Relaxed structures from a DFT study of an ordered monolayer of the thiol C11H25NS (R-SH → RS* + H*, R = 11-aminoundecyl, H* on a surface anion) on bare rutile TiO2(110)

They can include metastable forms, forms that only their symmetry keeps from distorting, and reference structures, such as a clean host or a free molecule. Many lattices were held, and may come from another functional. Learned potentials proposed many of the starting structures, and made any amorphous part.

A slab (11 C, 29 H, 1 N, 26 O, 1 S and 12 Ti atoms), relaxed in rev-vdW-DF2 with the first 18 atoms held:
80
Lattice="-6.2106 3.4867 0 -4.7614 -3.4867 0 0 0 48" pbc="T T F"
H -10.278 0.504 1
H -7.898 2.247 1
H -7.152 -0.232 1.433
H -4.771 1.511 1.433
O -8.488 1.582 1.391
O -6.107 3.325 1.391
O -6.676 -0.872 2.001
O -4.296 0.872 2.001
Ti -2.381 -1.743 3.27
O -4.321 -1.591 3.27
O -9.032 -0.152 3.27
Ti -5.486 0 3.27
Ti 0 0 3.27
O -1.94 0.152 3.27
O -6.651 1.591 3.27
Ti -3.105 1.743 3.27
O -6.676 -0.872 4.538
O -4.296 0.872 4.538
O -10.959 -0.005 5.304
O -8.58 1.739 5.313
Ti -7.4 2.603 6.477
O -4.714 -1.025 6.572
O -8.605 -0.723 6.564
O -2.345 0.71 6.576
Ti -9.839 0.812 6.591
Ti -4.278 0.856 6.57
O -6.22 1.025 6.559
Ti -6.674 -0.862 6.692
O -10.95 -0.001 7.881
O -8.559 1.722 7.852
O -6.67 -0.839 8.573
O -4.304 0.891 8.565
Ti -8.558 1.74 9.642
Ti -5.429 0.063 9.948
O -1.947 0.128 9.894
Ti -3.147 1.726 9.926
Ti -4.759 -3.445 9.984
O -4.258 -1.577 9.959
O -8.992 -0.109 9.987
O -6.668 1.605 10.026
O -4.269 0.877 11.105
O -6.612 -0.939 11.194
H -6.128 -1.616 11.788
H -8.086 2.051 12.118
S -4.934 -3.194 12.377
C -7.545 2.497 12.974
H -8.148 -0.209 13.189
H -5.976 1.025 13.158
H -2.096 -0.487 13.591
C -6.825 1.403 13.756
C -7.76 0.249 14.118
H -3.548 1.009 14.327
H -6.165 -1.182 14.44
H -8.645 0.634 14.658
H -6.39 1.846 14.672
C -7.072 -0.821 14.963
C -3.222 1.48 15.277
H -3.754 -1.249 15.512
H -1.618 0.095 15.729
H -4.151 1.847 15.756
H -6.715 -0.371 15.911
C -2.57 0.438 16.182
C -3.466 -0.765 16.467
H -10.23 0.03 16.725
H -4.408 -0.415 16.926
H -8.076 1.345 16.94
H -2.288 0.91 17.143
C -2.814 -1.79 17.391
C -9.92 0.495 17.683
H -5.661 1.267 17.836
H -8.31 -0.903 18.089
H -4.644 -2.644 18.163
H -2.545 -1.291 18.341
C -9.25 -0.562 18.56
C -5.38 1.712 18.808
H -6.328 2.049 19.28
H -8.966 -0.109 19.531
N -4.669 0.681 19.58
H -5.25 -0.154 19.686
H -4.469 1.022 20.524
